DFT results

Q: What does r2SCAN+rVV10 give for AuMnNbS4 [P3m1] (remark: the magnetic order is undecided)?
A: The highest magnetic moment on any atom is 3.29 μ_B, the saturation magnetisation μ_0M_s is 0.08 T, the magnitude of the spin polarisation of the Fermi-level density of states is 33 % and the ferromagnetic stabilization energy relative to the lowest competing magnetic order is 0.0 meV per magnetic atom.

Task: estimate the r2SCAN+U result for Ca2NiMoO6 [R3].
Answer: highest magnetic moment on any atom 1.66 μ_B, saturation magnetisation μ_0M_s 0.00 T and ferromagnetic stabilization energy relative to the lowest competing magnetic order -2 meV per magnetic atom